DFT results

formula & symmetry & case & functional & result \\
\hline
triclinic Pd$_8$Ni$_3$Pt & P1 & uniaxial [100] strain of +1.6%, laterally clamped & PET-OMat-S (machine-learned potential) & energy relative to the unstrained cell 2.377 meV/atom; uniaxial stress, positive in tension 3.230 GPa \\
α-PbO & P4/nmm & uniaxial [100] strain of +1% & LDA & energy relative to the unstrained cell 0.057 meV/atom; uniaxial stress, positive in tension 0.096 GPa \\
SnGe & Amm2 & -1% uniaxial strain along [100] & GFN1-xTB (tight binding) & energy relative to the unstrained cell 0.746 meV/atom; uniaxial stress, positive in tension -1.183 GPa \\
monoclinic Rb$_2$AgTlF$_6$ & C2/m & uniaxial [100] strain of +2%, laterally clamped & PBEsol & energy relative to the unstrained cell 0.755 meV/atom; uniaxial stress, positive in tension 1.163 GPa \\
TiMoRu2 & P4/mmm & +1.6% biaxial strain in the (100) plane & PET-MAD-S 1.6 (machine-learned potential) & energy relative to the unstrained cell 8.533 meV/atom; mean in-plane stress, positive in tension 5.953 GPa \\
monoclinic Cd$_3$Hg$_2$ZnTe$_6$ & Cm & under biaxial strain of +1.5% in the (001) plane & PET-MAD-S 1.6 (machine-learned potential) & energy relative to the unstrained cell 3.122 meV/atom; mean in-plane stress, positive in tension 0.973 GPa \\
BaCu2S2 & I4/mmm & +5.4% shear strain between [001] and [100] & LDA & energy relative to the unstrained cell 5.614 meV/atom; shear stress 1.873 GPa \\
monoclinic ZrTi$_2$VC$_4$ & C2/m & under biaxial strain of -1.2% in the (001) plane & LDA & energy relative to the unstrained cell 5.691 meV/atom; mean in-plane stress, positive in tension -7.643 GPa \\